DFT results

## the aqueous equilibrium [ReO3(OH)(H2O)] + H4SiO4 ⇌ [ReO3(H3SiO4)(H2O)2], ligand, in any protonation state: silicate
ωB97M-V/SMD//B3LYP-D4 with 12 explicit outer waters plus a DLPNO-CCSD(T) correction found without them results
remark: not checked against measurements, and ωB97M-V/SMD's mean absolute error on binding constants is 1.8 log units; a species may have a lower form
base-10 logarithm of the equilibrium constant at 25 °C: -0.2

## SrNiGe2 (Cmcm), r2SCAN structure, axes c < a < b
DFT (r2SCAN) results
specific Sharvin conductance, (111) plane: 0.603 ×10¹⁵ S/m²

## [Hg(NH3)2(H2O)3]2+ in water, trigonal bipyramidal, singlet
ωB97M-V/SMD//B3LYP-D4 with no outer waters results
q_IAO(Hg): 1.39 e
average intrinsic atomic orbital (IAO) charge per ammonia ligand: 0.27 e
IAO group charge averaged over the water ligands: 0.02 e
partial charge on the most positive H atom from intrinsic atomic orbital analysis: 0.422 e

## atomic Cl adsorbed on bare 4H-SiC(11-20), coverage 0.93 per nm²
rev-vdW-DF2//r²SCAN+rVV10 results
remark: the same calculation in r2SCAN+rVV10 missed its lab check
energy of adsorption, negative when adsorption is favorable: -3.41 eV
E_ads (vs. ½ Cl2): -1.99 eV

## wurtzite AlN with Ca on 8.33% of the cation sites and Hf on 8.33% of the cation sites, (0001) film at +3% biaxial strain, one quasi-random Al40Ca4Hf4N48 cell
DFT (PBEsol) results
remark: not checked against measurements
unit-cell dimension a: 3.307 angstrom
unit-cell edge c: 4.899 angstrom

## HZO (HfZrO4) (Cmmm), Si interstitial
r²SCAN with HSE06 band edges results
remark: a lower state may be missing; an unsure finite-size correction; the host's gap may be too narrow
(4+/2+) level relative to the valence band maximum: 4.12 eV
(4+/2+) level's depth below the conduction band minimum: 1.18 eV

## HfF4(100), ligand transfer F* + TiCl4 → Cl* + TiFCl3, which hands Cl to a top Hf atom (originally bonded to 6 F), 1.52 nm² cell
RPBE//r²SCAN+rVV10 results
remark: r2SCAN+rVV10 missed its lab check on barriers; a higher saddle may lie on the way; a lower path may exist; the saddle may be that of another motion
reaction barrier with respect to the adsorbed reactant: 0.26 eV
ETS − E_separated reactants: 0.96 eV
backward barrier from the adsorbed product state: 0.03 eV
overall barrier including desorption (largest rise from any state to a later one): 0.96 eV

## t-phase ZrO2 (P42/nmc) with 12.5% La (cation-site basis) and 3.12% compensating O vacancies (O-site basis), clamped to the polar phase's (111) plane at -2% biaxial strain, in its own lowest orientation, one quasi-random Zr28La4O62 cell
DFT-LDA results
remark: not checked against measurements; the tetragonal cell is distorted, and is tetragonal only on average
smallest pseudocubic lattice constant: 5.083 angstrom
intermediate-length cell edge in the pseudocubic setting: 5.096 angstrom
maximum pseudocubic lattice parameter: 5.149 angstrom

## gas-phase ion-pair process e⁻ + IrO(OH)2 → IrO(OH)⁺ + OH⁻ + e⁻
ωB97M-V//ωB97X-D3(BJ) results
remark: not checked against measurements
thermodynamic threshold (T = 0 K): 10.91 eV

## slab of Pca2_1 ZrO2(001) in contact on both sides with the Si face of short-circuited NiSi2(001) electrodes, 8 cation planes thick, fluorite-type NiSi2 strained to fit the film, abrupt single-domain model, polarization counted from cubic fluorite
r²SCAN+rVV10 results
remark: the same calculation in HSE06 missed its lab check; the electrode is strained by up to 5.8%; an electrode reconstructed
electron injection barrier at the electrode from which the polarization points away: 1.22 eV
Schottky barrier for electrons ΦBn (P toward the contact): 1.04 eV
depth of the valence-band maximum below the electrode Fermi level (P away from the interface): 3.15 eV
p-type SBH (polarization into the interface): 3.33 eV

## O-bound (ethylcyclopentadienyl)ruthenium fragment from the reaction of (EtCp)2Ru with surface O-H (byproduct EtCpH) on amorphous TiO2 having 4.1 OH per nm², reaction Ru(EtCp)* + H2 → RuH(EtCp)* + H* (with that H on an atom that held the fragment), 1.46 nm² cell, gas at 10 Pa
transition-state theory on HSE06-D3(BJ)//r²SCAN+rVV10 results
remark: not checked against measurements; one patch of a glass that a learned potential made
log10(k_−1/s⁻¹) for the reverse step at 250 °C: 4.4

## an O vacancy near the interface of amorphous HfO2 on amorphous InGa3Zn2O8, 1.0 Å into the amorphous HfO2 from interface 1, at a site bonded to 3 Hf, Fermi level at the VBM of amorphous InGa3Zn2O8, against O2 molecules
DFT (r2SCAN) results
remark: one site in one model; not checked against measurements
ΔEf, charge state +1: 3.59 eV
ΔEf, charge state 0: 6.67 eV

## a-InGaZnO4, O atom (bonded to 1 Ga and 2 Zn; 3.23 Å from the defect) at interstitial H (charge -1; as a hydroxyl; nearest metals Zn at 2.3 Å, Ga at 2.3 Å, Ga at 2.5 Å, Ga at 2.6 Å and Zn at 2.9 Å)
DFT (r2SCAN) results
remark: not checked against measurements; a learned potential made the glass; it may ionize in a larger cell; metals trap two of the electrons, and in HSE06 such forms are almost never as stable as charge +1; without the cell's charged background, about 0.2 eV higher per unit of positive charge; with the core hole its sign may differ
O 1s binding energy shift in the initial-state approximation, relative to the O mean in the pristine film: -0.67 eV
initial-state O 1s core-level binding energy shift relative to the same atom in the defect-free structure: -0.47 eV

## adsorbate-free Si0.5Ge0.5(100) with p(2×2) dimer buckling, BCl3 adsorbed, 1.22 nm² cell, gas at 10 Pa
transition-state theory on rev-vdW-DF2//r²SCAN+rVV10 results
remark: not checked against measurements; one random arrangement of the alloy
common logarithm of the fraction of sites occupied by the intact molecule at equilibrium at 250 °C, disregarding reactions: -8.4

## In-Ga-Zn oxide (amorphous, 5:1:6 metal atomic ratio), O atom (bonded to 3 In and 1 Zn; to 2 In and 1 Zn without the defect; 3.42 Å from the defect) at an O vacancy holding one H (charge -1; as H on metal; the missing O was bonded to 2 In and 2 Zn; nearest metals Zn at 2.0 Å, Zn at 2.1 Å, In at 2.1 Å, In at 2.3 Å and In at 3.7 Å)
DFT (r2SCAN) results
remark: such values missed their lab check; a learned potential made the glass; metals trap two of the electrons, and in HSE06 such forms are almost never as stable as charge +1; includes a lasting rearrangement of the glass
¹⁷O quadrupole coupling constant (C_Q): 1.91 MHz
asymmetry ηQ of the quadrupole coupling tensor: 0.83

## Si(111):H (one H per top Si atom) after 7.8 nm⁻² of the H is displaced by Br, 1.15 nm² cell
r²SCAN+rVV10 results
Bader charge state (average net charge) of newly added Br attached to 1 Si: -0.67 e
average Br-Si distance for added Br with 1 bonded Si neighbors: 2.226 angstrom